DFT results

the reaction CN* → C* + N* on Al/Ni-terminated NiAl(110); rev-vdW-DF2 (remark: this method missed its lab check); activation barrier from the adsorbed reactant: 1.89 eV
a-InGaZnO₄ cooled at a rate of 3 × 10¹² K/s, O atom (bonded to 1 In, 1 Ga and 1 Zn at 1.84 to 2.12 Å), melt-quench model no. 7, without defects; LAK on r²SCAN geometries (remark: such values missed their lab check; a learned potential made the glass; the sign means little, as η is near 1); quadrupole coupling C_Q of ¹⁷O: -3.28 MHz
bare Mo(110) versus amorphous Si3N4 with 4.3 NH2 and 4.3 NH per nm², initial uptake of Mo(CO)6 after the inhibitor HCOOH (100 Pa; a layer with a one-molecule gap in each cell wherever it stays), precursor at 10 Pa; transition-state theory on optB88-vdW//r²SCAN+rVV10 (no better than guessing on published processes) (remark: r2SCAN+rVV10 missed its lab check on sticking probabilities; first steps on ideal surfaces, not a film's selectivity; one patch of a glass that a learned potential made; the slab has a lower form; this approach missed its lab check on selectivity); log10 of the uptake rate on Mo(110) over that on Si3N4 (150 °C): -6.1; log10 of the uptake rate on Mo(110) over that on Si3N4 (250 °C): -5.5
a-SiO₂ slab with 4.1 surface OH per nm², reaction O-H* + Ru(tmm)(CO)3 → O-Ru(CO)3(tmm·H)* (Ru(tmm)(CO)3 = tricarbonyl(trimethylenemethane)ruthenium) at a full inhibitor layer of pivalic acid (bound by tBuCOOH + OH* → C5H9O2* + H2O; 2.8 per nm²), 1.45 nm² surface unit cell; HSE06-D3(BJ)//r²SCAN+rVV10 (remark: not checked against measurements; one patch of a glass that a learned potential made; the slab has a lower form); transition-state energy (relative to the separated reactants): 1.86 eV; activation barrier (from the adsorbed state): 2.50 eV; shift of the transition-state energy by the inhibitor (inhibited less uninhibited surface, each at its best site): 1.74 eV; reaction energy (from the separated reactants to the adsorbed products): 0.60 eV
ruthenium metal [P6₃/mmc], H interstitial (Hᵢ), supercell with 96 lattice sites; r2SCAN; Bader charge of H: -0.20 e; shortest H-Ru distance: 1.93 Å; coordination number of H: 6; relaxation volume: 2.2 Å³; lowest principal value of the elastic dipole tensor: 4.6 eV; middle principal value of the elastic dipole tensor: 4.6 eV
amorphous indium gallium zinc oxide with an atomic ratio of In:Ga:Zn = 1:3:2, O atom (bonded to 3 Ga; 2.74 Å from the defect) at an O vacancy holding one H (charge -1; as H on metal; the missing O was bonded to 1 In and 3 Ga; nearest metals Ga at 1.8 Å, Ga at 2.2 Å, In at 2.2 Å, Ga at 2.4 Å and Ga at 3.0 Å); r2SCAN (remark: such values missed their lab check; a learned potential made the glass; metals trap two of the electrons, and in HSE06 such forms are almost never as stable as charge +1; includes a lasting rearrangement of the glass); quadrupole coupling C_Q of ¹⁷O: 6.06 MHz; field-gradient asymmetry η: 0.32
silicon, defect pair of a substitutional Al impurity and a Cr interstitial (Al(Si)–Crᵢ), charge +1, spin 2, about Cs symmetry, nucleus: Si with 3 Si at 2.34 to 2.39 Å, 1 Al at 2.47 Å and 1 Cr at 2.75 Å, 2.75 Å from the atom with the most spin; DD-PBE0 on HSE06 geometries; net spin on the atom (in its Voronoi cell): 0.067 electrons
polar orthorhombic (Pca21) Hf₀.₅Zr₀.₅O₂ with Ga on 6.25% of the cation sites and compensating vacancies on 1.56% of the O sites, (111) film, +2% epitaxial strain, one Hf₁₅Zr₁₅Ga₂O₆₃ SQS supercell; r²SCAN+rVV10; density: 7.920 g/cm³; effective polar phonon frequency: 275 cm-1
gas-phase MoBr₄ + AlH₃ ligand-exchange product complex before dissociation into MoHBr₃ and AlH₂Br, spin triplet; ωB97M-V//ωB97X-D3(BJ) (remark: not checked against measurements); enthalpy at 298 K relative to the separated reactants: -160.3 kJ/mol
unsupported 8-cation-layer HfO₂ (1̄01) slab cleaved from the monoclinic P21/c phase, after replacement of 3 O with 3 NH per 35 Å² on each of the two surfaces; r²SCAN+rVV10 (remark: not checked against measurements); mean cation Bader charge in cation layer 1 (counted from the surface, mean of both faces): 2.53 e; mean cation Bader charge in cation layer 2 (counted from the surface, mean of both faces): 2.58 e; mean cation Bader charge in cation layer 3 (counted from the surface, mean of both faces): 2.64 e; mean cation Bader charge in cation layer 4 (counted from the surface, mean of both faces): 2.66 e
two-atom system of uncharged Sn and Hf in free space, lowest electronic state found, positive when Hf carries the partial positive charge; scalar-relativistic r²SCAN; dipole moment (1.5 Å apart): 3.12 D; dipole moment (1.6 Å apart): 2.31 D; dipole moment (1.8 Å apart): 1.50 D; dipole moment (2 Å apart): 1.72 D; dipole moment (2.2 Å apart): 2.39 D; dipole moment (2.4 Å apart): 2.85 D
gas-phase reaction HfCl3Br → HfCl2Br + Cl; a collision-limit estimate on ωB97M-V//PBE0-D3(BJ) (remark: not checked against measurements); log10 of an upper bound on the high-pressure rate constant in s⁻¹ (200 °C): -38.2; log10 of an upper bound on the high-pressure rate constant in s⁻¹ (300 °C): -28.6; log10 of an upper bound on the high-pressure rate constant in s⁻¹ (400 °C): -21.8
4H-silicon carbide [P6₃mc], defect pair of a vacant Si site and a H interstitial (Va(Si)–Hᵢ), 4H crystal, hexagonal (h) silicon lattice site, Q = 0, electron spin 3/2, roughly C3v defect geometry; HSE06 (remark: a state with opposed spins is lower; not HSE06's ground state); net spin on all the C atoms: 2.75 electrons; net spin on all the H atoms: 0.10 electrons; net spin on all the Si atoms: 0.15 electrons
N on O's site in amorphous Ga2O3, charge -1, as a nitride ion, with N bonded to Ga at 1.79 Å, Ga at 1.86 Å, Ga at 1.86 Å; r2SCAN (remark: a learned potential made the glass); highest harmonic wavenumber of the defect's atoms, with the host held: 922 cm-1; Bader charge of that N: -1.63 e
gaseous BiH2(NH2); PBE0-D3(BJ); dipole moment: 1.32 D; HOMO energy: -7.25 eV; calculated HOMO-LUMO gap: 6.30 eV; zero-point energy: 98.9 kJ/mol; standard entropy at 298 K: 295 J/(mol K); harmonic wavenumber of the strongest infrared band: 1768 cm-1
amorphous indium gallium zinc oxide with an atomic ratio of In:Ga:Zn = 3:1:1, O atom (neighbours Zn at 1.95 Å (which has 4 O), In at 2.04 Å (4 O), In at 2.11 Å (6 O); 3.3 Å from the defect) at an O vacancy (charge +1; the missing O was bonded to 2 In and 1 Ga; nearest metals Ga at 1.8 Å, In at 2.0 Å, In at 2.9 Å, In at 3.3 Å and Zn at 3.3 Å); r2SCAN (remark: not checked against measurements; a learned potential made the glass; this form is never the stable one in HSE06); isotropic ¹⁷O hyperfine coupling: -35.5 MHz; principal ¹⁷O hyperfine value (smallest in size): -27.4 MHz; principal ¹⁷O hyperfine value (middle in size): -27.6 MHz; principal ¹⁷O hyperfine value (largest in size): -51.5 MHz
amorphous ternary oxide containing indium and zinc in a mole ratio of 1 to 2, O atom (bonded to 2 In and 3 Zn; 3.41 Å from the defect) at interstitial H (charge -1; as a hydroxyl; nearest metals Zn at 2.5 Å, Zn at 2.5 Å, Zn at 2.6 Å, Zn at 2.6 Å and In at 2.7 Å); HSE06 on r²SCAN geometries (remark: such values missed their lab check; a learned potential made the glass; it may ionize in a larger cell; metals trap two of the electrons, and in HSE06 such forms are almost never as stable as charge +1); quadrupole coupling C_Q of ¹⁷O: 3.04 MHz
germanium [Fd3̄m], interstitial hydrogen atom at an extrinsic-type stacking fault lying in the (111) plane, net charge +1 e; r²SCAN (VASP); Bader charge of H (on the lowest site in or beside the fault): -0.4 e; shortest H-Ge distance (on the lowest site in or beside the fault): 1.668 Å; Bader charge of H (far from the fault): -0.4 e; shortest H-Ge distance (far from the fault): 1.662 Å
interstitial O in amorphous In-Ga-Zn oxide (In:Ga:Zn = 1:2:1), at a site where it rests at charge 0 as a peroxide ion, with O bonded to Zn at 2.08 Å, Ga at 2.17 Å, In at 2.22 Å, and O bonded to Ga at 2.12 Å, In at 2.18 Å, Fermi level at the conduction band minimum, against ½O2; HSE06 (remark: a learned potential made the glass; not checked against measurements, and a related check on crystals missed; a single hole may be bound too weakly; one site in one model; a lower form of another sort isn't counted); formation energy (charge -1): 0.49 eV
gas-phase WOF₄···SiH₂Cl₂ adduct formed prior to ligand exchange to WOClF₃ and SiH₂ClF, spin singlet; PBE0-D3(BJ)//ωB97X-D3(BJ) (remark: not checked against measurements); enthalpy at 298 K relative to the separated reactants: -24.5 kJ/mol
gaseous WHF4, name: tetrafluorohydridotungsten; ωB97M-V without VV10//ωB97X-D3(BJ) (remark: not checked against measurements); mean static electronic polarizability: 6.30 Å³
amorphous In-Ga oxide (In:Ga = 1:1), O atom (bonded to 1 In and 2 Ga; 2.67 Å from the defect) at an O vacancy holding one H (charge -1; as H on metal; the missing O was bonded to 1 In and 2 Ga; nearest metals Ga at 1.9 Å, Ga at 2.1 Å, In at 2.2 Å, In at 3.5 Å and Ga at 3.7 Å); r2SCAN (remark: not checked against measurements; a learned potential made the glass; metals trap two of the electrons, and in HSE06 such forms are almost never as stable as charge +1; without the cell's charged background, about 0.2 eV higher per unit of positive charge; with the core hole its sign may differ); initial-state O 1s binding-energy shift (relative to its element's mean in the defect-free film): 0.07 eV; initial-state O 1s binding-energy shift (relative to the same atom without the defect): 0.12 eV
Ge (Fd-3m) doped with 0.781 at.% substitutional In (3.4×10²⁰ cm⁻³), periodic arrangement of neutral dopant atoms, undoped bulk r2SCAN cell dimensions, without spin-orbit coupling, E_CBM evaluated at L; TASK on r²SCAN geometries (remark: the same calculation in HSE06 missed its lab check); rise of the absorption edge: 0.384 eV; optical effective mass of the holes: 0.256 m_e; unscreened plasma energy: 1.36 eV
gas-phase reaction Ti(NEtMe)4 + H2O → Ti(NEtMe)3(OH) + HNEtMe; ωB97M-V//PBE0-D3(BJ) (remark: not checked against measurements; the barrier from the reactants' complex may be much higher); activation enthalpy at 298 K (one step, from separated reactants): 2.2 kJ/mol; Gibbs energy of activation at 298 K and 1 bar (one step, from separated reactants): 58 kJ/mol; Gibbs energy of activation at 500 K and 1 bar (one step, from separated reactants): 94 kJ/mol; Gibbs energy of activation at 700 K and 1 bar (one step, from separated reactants): 128 kJ/mol
B on In's site in free-standing monolayer InSe; rev-vdW-DF2 (remark: such values missed their lab check); transition level above valence band (+2/+1): -0.64 eV; transition level below conduction band (+2/+1): 2.11 eV; transition level relative to the vacuum level (+2/+1): -6.80 eV; transition level above valence band (+1/0): -0.17 eV; transition level below conduction band (+1/0): 1.63 eV; transition level relative to the vacuum level (+1/0): -6.33 eV
H elimination from adsorbed cyclo[CH₂CH₂CH₂CHCH] to adsorbed cyclo[CH₂CH₂CHCHCH] plus adsorbed H on the Si-terminated CoSi₂(111) surface; harmonic transition-state theory on RPBE//rev-vdW-DF2 (remark: the reactant is unbound in this method, so this means little); log10 of the forward rate constant in s⁻¹ (200 °C): 6.9; log10 of the forward rate constant in s⁻¹ (300 °C): 8.1; log10 of the forward rate constant in s⁻¹ (400 °C): 8.9
aqueous reaction Si(NH₂)₂NH(SiH₂NH) (ring cluster model of silicon nitride) + HF₂⁻ with Si–N cleavage at Si(NH₂)₂-NH, associative attack at 1 molar etchant, with 3 more water molecules included explicitly; ωB97M-V/C-PCM//B3LYP-D4 (remark: this method missed its lab check; in ωB97M-V/SMD it lies below a neighboring minimum, so is no barrier from that side); Gibbs energy of the second transition state relative to the separated reactants (Si-N breaks, 25 °C): -39.0 kJ/mol
splitting of chemisorbed SiH₂F₂ into adsorbed SiH₂F and a fluorine adatom on Si-terminated NiSi₂(111); rev-vdW-DF2; F-Si distance in the transition state (breaking bond): 1.82 Å; magnitude of the transition state's imaginary frequency (rigid slab): 186 cm-1; net Bader charge on the adsorbate in the transition state: -0.38 e; zero-point correction to the forward barrier: -0.05 eV
gas-phase reaction Ge(NH2)(NMe2)3 → Ge(NMe2)3 + NH2; PBE0-D3(BJ); Ge-N distance to the leaving ligand in the reactant: 1.834 Å; total Wiberg-Mayer bond order to the leaving ligand: 0.86; relaxed force constant of the bond that breaks: 312 N/m; Bader charge on the leaving ligand in the reactant: -0.54 e; electronic dissociation energy to unrelaxed fragments: 382 kJ/mol
the gas-phase dissociative electron attachment e⁻ + CdI2 → CdI + I⁻; B2GP-PLYP-D3(BJ)//ωB97X-D3(BJ) (remark: not checked against measurements); thermochemical threshold energy at 0 K: -0.06 eV
reaction MoO2(acac)2* + O* → MoO2(CH3C(O)CHC(CH2)O)(acac)* + OH* on Mo(111), acac: acetylacetonate; RPBE//rev-vdW-DF2; activation barrier from the separately adsorbed reactants: 0.65 eV
single Br_Al defect 2.3 Å beneath the Al-terminated (001) surface of θ-CuAl₂, Br displaced from the lattice site after relaxation; BEEF-vdW on rescaled rev-vdW-DF2 geometries (remark: the same calculation in rev-vdW-DF2 missed its lab check on pure metals; metastable, as a structure with a displaced host atom lies over 1 eV lower); substitution energy (Br taken from gaseous HBr minus ½ H2, Al returned to solid Al): 2.46 eV; segregation energy (from the like site 4.7 Å deep, negative if this site is favored): 0.34 eV